hexagonal TlScS2 (P63/mmc, #194) / r²SCAN / net moment 0.00 μB/atom